rev-vdW-DF2 gives SiH3N(CH3)2 adsorbed on Ni/Si-terminated NiSi(111) precovered with 1.9 acac per nm² (1.54 nm² cell, acac: acetylacetonate) (remark: an adsorbed state may be short-lived) a d_C–N of the adsorbed species of 1.45 angstrom, a d_N–Si of the adsorbed species of 1.73 angstrom and a r_max(Si–H), adsorbate-internal bonds of 1.51 angstrom.